Simulation summary

ZrNbSb (space group Pnma), neutral Zr vacancy, 24-atom cell, from the pure elements; DFT (r2SCAN); ΔEf 2.31 eV
orthorhombic PdCuGaO4 (space group Imma), neutral Cu antisite on the Pd site, 28-atom cell, from the pure elements; DFT-PBEsol (remark: doubtful); ΔEf 0.05 eV
Ba4MnTaO8 (space group Cmmm), neutral Ba vacancy (site 1 of 2), 28-atom cell, from the pure elements; DFT (r2SCAN); ΔEf 6.10 eV
tetragonal KNaMg2Bi2 (space group P4mm), neutral vacant K site, 24-atom cell, from the pure elements; DFT (r2SCAN); ΔEf 1.95 eV
trigonal Na2UF6 (space group P-3), neutral vacant F site (12-fold site), 36-atom cell, from the pure elements; SevenNet-l3i5 (machine-learned potential); ΔEf 4.55 eV
PtCo7Si3Ge (space group Pm), neutral B interstitial, 24-atom cell, from the pure elements; hybrid DFT (HSE06) (remark: doubtful: it includes the strain energy of another functional's geometry); ΔEf 1.94 eV
La3MnGaSe7 (space group P63), neutral Ga-on-La antisite, 24-atom cell, from the pure elements; SevenNet-0 (machine-learned potential) (remark: not the ground state); ΔEf 4.89 eV
orthorhombic Co4GaAl3 (space group Pmmm), neutral vacant Al site (site 1 of 2), 32-atom cell, from the pure elements; AM05 (remark: doubtful: it includes the strain energy of another functional's geometry); ΔEf 3.47 eV